Simulation summary

Within r2SCAN shifted to the HSE06 gap, MgHgZn2S4 (I-42m) is found to have a refractive index at long wavelengths of 2.31, an electronic permittivity of 5.35, a refractive index at 589 nm of 2.45, a birefringence at long wavelengths of 0.003, a birefringence at 589 nm of 0.002 and an onset of direct absorption at 1 per μm of 2.71 eV. Within r2SCAN+SOC, Zn2NBr (Pna2_1) is found to have a valence spin splitting of 0.00 meV and a conduction spin splitting of 0.00 meV. Within DFT-r2SCAN, Ba7Sr4Ca (C2/m) is found to have a shear modulus of 6.6 GPa, a Young's modulus of 16.3 GPa, a Poisson ratio of 0.23, a density of 3.08 g/cm³, a hydrostatic bulk modulus of 9.9 GPa and a universal anisotropy index of 2.7. MoPt9Sn2 (P4/mmm) was studied in DFT-r2SCAN, where its states at Fermi level with spin-orbit coupling equals 0.48 per eV per atom. Within r2SCAN+SOC, Na2PtF6 (P42/mnm) is found to have a valence spin splitting of 0.00 meV, a valence spin splitting coefficient α of 0.00 eV Å, a conduction spin splitting of 0.00 meV and a conduction spin splitting coefficient α of 0.00 eV Å. PtAg4Au (P4/mmm) was studied in DFT-r2SCAN, where its mean Bader basin volume (Pt) equals 18.2 Å³, its mean Bader basin volume (Ag) equals 16.1 Å³ and its mean Bader basin volume (Au) equals 18.8 Å³. SbAs2P (Pm) was studied in r2SCAN+rVV10, where its electrons per atom (filled shells, Sb 5s) equals 1.8, its band centre from the Fermi level (filled shells, Sb 5s) equals -9.28 eV, its electrons per atom (filled shells, Sb 5p) equals 2.8, its band centre from the Fermi level (filled shells, Sb 5p) equals -4.09 eV, its electrons per atom (filled shells, As 4s) equals 1.8 and its band centre from the Fermi level (filled shells, As 4s) equals -11.23 eV. Within r2SCAN+rVV10, TlPtH2Cl8 (C2/m) is found to have an energy above hull of 51 meV/atom, a cohesive energy of 2.68 eV/atom, a density of 4.11 g/cm³ and a formation energy with spin-orbit coupling of -0.705 eV/atom. Within DFT-r2SCAN, Sc2HfN3 (P-3m1) is found to have a states at the Fermi level per eV per atom of its element (Sc 3d) of 0.25, a states at the Fermi level per eV per atom of its element (Hf 5d) of 0.34 and a states at the Fermi level per eV per atom of its element (N 2p) of 0.061. Within DFT-r2SCAN, Ca3GaAlSi2 (Imm2) is found to have a volume of 24.0 Å³/atom. Within r2SCAN+rVV10, Ba2Pt2Al (R-3m) is found to have a reflectance (450 nm) of 44 %, a reflectance (550 nm) of 41 %, a reflectance (633 nm) of 45 % and a reflectance (650 nm) of 47 %. ZrP2O6F2 (P-3m1) was studied in r2SCAN+rVV10, where its hole mass (in the ab plane) equals 1.6 m_e and its hole mass (along c) equals 48 m_e. CdCl2-type nickel chloride was studied in r2SCAN+U+rVV10, where its gap slope with pressure equals -20.2 meV/GPa, its calculated gap slope with log volume equals 0.50 eV, its calculated least direct gap slope with log volume equals 0.14 eV, its log moment slope with log volume equals 0.02 and its hydrostatic bulk modulus equals 24.6 GPa. In the lab, it shows a bulk modulus of 25.3 GPa. Within DFT-r2SCAN, La2Rh3As (R-3m) is found to have a field gradient Vzz (As) of 4.88 ×10²¹ V/m², a field gradient's asymmetry (As) of 0.00, a quadrupole coupling size (As) of 36.7 MHz and a highest NQR line (As) of 18.3 MHz. La2Zn7Al (P-4m2) was studied in DFT-r2SCAN, where its mean Bader basin volume (La) equals 23.1 Å³, its mean Bader basin volume (Zn) equals 19.1 Å³ and its mean Bader basin volume (Al) equals 15.2 Å³. Within DFT-r2SCAN, Sc4Ru2ZnGa (R-3m) is found to have a colour CIELAB (L*) of 73, a colour CIELAB (a*) of -6, a colour CIELAB (b*) of -2 and a colour CIELAB (C*) of 6. LaNiIn3 (I4mm) was studied in DFT-r2SCAN, where its volume equals 23.6 Å³/atom. As2P (Cm) was studied in r2SCAN+rVV10, where its electron mass within layers equals 0.34 m_e, its electron density of states mass equals 1.2 m_e, its effective density of conduction states at 300 K equals 3.2e+19 per cm³, its distance to the next conduction band equals 0.62 eV, its hole mass equals 0.36 m_e and its hole mass within layers equals 0.45 m_e. Within r2SCAN+SOC, Ga4Se3S (P63mc) is found to have a valence spin splitting of 0.00 meV, a conduction spin splitting of 0.00 meV and a conduction spin splitting coefficient α of 0.14 eV Å. Sr6ZnTc2O12 (C2/m) was studied in DFT-r2SCAN, where its field gradient Vzz (Zn) equals -3.34 ×10²¹ V/m², its field gradient's asymmetry (Zn) equals 0.08, its quadrupole coupling size (Zn) equals 9.86 MHz, its highest NQR line (Zn) equals 2.95 MHz, its field gradient Vzz (Tc) equals -3.30 ×10²¹ V/m² and its field gradient's asymmetry (Tc) equals 1. Within r2SCAN+SOC, MgHg3Se4 (I-42m) is found to have a valence split off energy of 0.26 eV, a valence spin splitting of 0.00 meV, a valence spin splitting coefficient α of 0.11 eV Å and a conduction spin splitting of 0.00 meV. Within r2SCAN+rVV10, SrSn4Se6 (P1) is found to have a mean Bader basin volume (Sr) of 19.8 Å³, a mean Bader basin volume (Sn) of 25.3 Å³ and a mean Bader basin volume (Se) of 34.0 Å³. MnPt15In4 (P4/mmm) was studied in DFT-r2SCAN, where its site moments (Mn) equals 4.07 μB. CdBeTe2 (P-4m2) was studied in r2SCAN+rVV10, where its volume equals 28.1 Å³/atom.